{"compound": "Mg2Cd3SeTe4", "space_group": "R3m", "system": "+1.6% (10-10) biaxial strain", "method": "DFT (PBEsol)", "strain energy Es [meV per atom]": 3.017, "⟨σ∥⟩ (tension positive) [GPa]": 0.926}
{"compound": "K4H2ClBr", "space_group": "P2/m", "system": "-1.5% (001) biaxial strain", "method": "r2SCAN+D4", "strain energy Es [meV per atom]": 1.093, "⟨σ∥⟩ (tension positive) [GPa]": -0.424}
{"compound": "Cd4Zn2Se2Te3S", "space_group": "P1", "system": "+2% (100) biaxial strain, out-of-plane dimension fixed", "method": "Stillinger-Weber (force field)", "strain energy Es [meV per atom]": 9.142, "⟨σ∥⟩ (tension positive) [GPa]": 2.490}
{"compound": "Si3GeSn2", "space_group": "I-4m2", "system": "+2% biaxial strain in the (001) plane", "method": "GFN1-xTB (tight binding)", "strain energy Es [meV per atom]": 5.152, "⟨σ∥⟩ (tension positive) [GPa]": 1.565}
{"compound": "half-Heusler YPtSb", "system": "[111] axis strained by -2.25%, remaining dimensions unchanged", "method": "PET-OMAD-S (machine-learned potential)", "strain energy Es [meV per atom]": 6.620, "uniaxial stress (tension positive) [GPa]": -4.127}
{"compound": "CoNiCuAl3", "space_group": "P3m1", "system": "-0.8% biaxial strain in the (11-20) plane", "method": "SevenNet-0 (machine-learned potential)", "strain energy Es [meV per atom]": 0.954, "⟨σ∥⟩ (tension positive) [GPa]": -1.633}
{"compound": "γ-TeO2", "system": "-2.4% uniaxial deformation along [100]", "method": "r2SCAN+rVV10", "strain energy Es [meV per atom]": 1.791, "uniaxial stress (tension positive) [GPa]": -1.560}
{"compound": "ZnSiN2", "space_group": "R3m", "system": "[1-100]–[0001] shear strain: +6.75%", "method": "DFT (r2SCAN)", "strain energy Es [meV per atom]": 11.74, "shear stress τ [GPa]": 5.242}
{"compound": "AlBNP", "space_group": "Pmc2_1", "system": "+3% (100) biaxial strain", "method": "DFT (PBEsol)", "strain energy Es [meV per atom]": 23.07, "⟨σ∥⟩ (tension positive) [GPa]": 10.40}
{"compound": "InAl2P2As", "space_group": "P3m1", "system": "+4.5% (10-10) biaxial strain, out-of-plane dimension fixed", "method": "PET-MAD-S 1.6 (machine-learned potential)", "strain energy Es [meV per atom]": 45.83, "⟨σ∥⟩ (tension positive) [GPa]": 6.512}
{"compound": "BaSrAsI", "space_group": "R3m", "system": "+1.6% biaxial strain in the (11-20) plane, other dimensions held", "method": "MACE-MPA-0 (machine-learned potential)", "strain energy Es [meV per atom]": 2.755, "⟨σ∥⟩ (tension positive) [GPa]": 0.625}
{"compound": "zinc-blende CdS", "space_group": "F-43m", "system": "[110]–[001] shear strain: +3%", "method": "DFT (r2SCAN)", "strain energy Es [meV per atom]": 1.849, "shear stress τ [GPa]": 0.774}